DFT results

Calculations on the aqueous cleavage of the Si-F bond of SiF3-F by HO2⁻ (keeping its O-O bond) (3 further explicit waters, etchant at 1 mol/L, associative path) with ωB97M-V/SMD//B3LYP-D4 (remark: this method missed its lab check) yield a gas-phase electronic energy term in the Gibbs free energy barrier ΔG‡ at 25 °C of 111.6 kJ mol⁻¹, a continuum solvation contribution to the Gibbs energy of activation at 25 °C of -43.3 kJ mol⁻¹, a zero-point correction to the Gibbs free energy barrier at 25 °C of -9.7 kJ mol⁻¹, a thermal enthalpy correction to ΔG‡ (excluding ZPE) at 25 °C of -4.1 kJ mol⁻¹ and an entropic component of the activation free energy (−TΔS, 25 °C) of 11.0 kJ mol⁻¹.

With ωB97M-V/SMD//B3LYP-D4, we obtain for the aqueous cleavage of the Si-H bond of SiH(SiH3)2-H (a cluster model of silicon) by F⁻ with NH4⁺ (3 further explicit waters, etchant at 1 mol/L, its parts already together, associative path) (remark: this method missed its lab check) a gas-phase electronic energy term in the Gibbs free energy barrier ΔG‡ at 25 °C of 30.7 kJ mol⁻¹, a continuum solvation contribution to the Gibbs energy of activation at 25 °C of 29.1 kJ mol⁻¹, a zero-point correction to the Gibbs free energy barrier at 25 °C of -5.9 kJ mol⁻¹, a thermal enthalpy correction to ΔG‡ (excluding ZPE) at 25 °C of 3.7 kJ mol⁻¹ and an entropic component of the activation free energy (−TΔS, 25 °C) of 42.9 kJ mol⁻¹.